Simulation summary

| formula | case | functional | remark | shortest bond length Zr-N [Å] | longest bond length Zr-N [Å] | shortest bond length Zr-O (to the surface) [Å] | longest bond length Zr-O (to the surface) [Å] | height above the adsorbate-free surface's top heavy atom [Å] |
|---|---|---|---|---|---|---|---|---|
| a-Al2O3 with OH coverage of 7.2 nm⁻² | Zr atom (in C8H25N4Zr; bonded to 4 N, and to 2 O of the surface) of reacted Zr(NMe2)4 (turned into C8H25N4Zr (with H from the slab, on O)), coverage 0.45 per nm² | r²SCAN+rVV10 | one small patch, and a learned potential made the glass; the surface is metastable, as it has a lower form; other products may be lower | 2.06 | 2.58 | 2.16 | 2.38 | 1.4 |